Computed values

According to DFT-PBEsol, DyNiSb (F-43m) has a magnetic moment of 1.66 μB per atom.
According to DFT-PBE, monoclinic FeCo2S4 (No. 12) has a magnetic moment of 0.26 μB per atom.
At the DFT (LDA) level, orthorhombic BaRbFe4As4 (No. 65) (ferromagnetic (001) planes stacked antiferromagnetically) shows a magnetic moment of 0.00 μB per atom.
According to DFT-r2SCAN, Cu3Au-type Pd3Mn has a magnetic moment of 1.25 μB per atom.
At the DFT-PBE level, ZnFe2HfO6 (R3) shows a magnetic moment of 0.00 μB per atom.
According to SCAN, cubic V4GaTe8 (No. 216) has a magnetic moment of 0.54 μB per atom.
According to DFT-PBEsol, orthorhombic TiMnGa2 (No. 65) (+0.75% biaxial strain parallel to (001)) has a magnetic moment of 0.57 μB per atom.
According to vdW-DF2, KNaFeF4 (I4mm) (at 6 GPa) has a magnetic moment of 0.00 μB per atom.
According to DFT-r2SCAN, tetragonal Fe5Co4Mn (No. 123) has a magnetic moment of 2.44 μB per atom.
According to DFT-PBE, a sheet of ScVTe10 (+1.6% biaxial strain in its plane) has a magnetic moment of 0.06 μB per atom.
At the DFT-PBEsol level, tetragonal CoNiCu (No. 107) (-2% biaxial strain parallel to (100)) shows a magnetic moment of 0.71 μB per atom.
According to PBE+U, orthorhombic NaFe2AgF7 (No. 74) has a magnetic moment of 0.82 μB per atom.
At the DFT (LDA) level, CsCl-type CoSi (Pm-3m) shows a magnetic moment of 0.14 μB per atom.
According to DFT-PBEsol, monoclinic VCuCl2F (No. 10) has a magnetic moment of 0.00 μB per atom.
According to DFT-PBE, AuCuFe2As2 (P-4m2) has a magnetic moment of 0.72 μB per atom.
At the rSCAN level, trigonal TiWCN (No. 156) (ε_[0001] = -3%, uniaxial) shows a magnetic moment of 0.24 μB per atom.